DFT-LDA run on As2Se2IBr (Pm) (remark: doubtful: it includes the strain energy of another functional's geometry) finished: enthalpy of mixing ΔH_mix from the P21/m end members AsSeBr and AsSeI = 0.731 meV/atom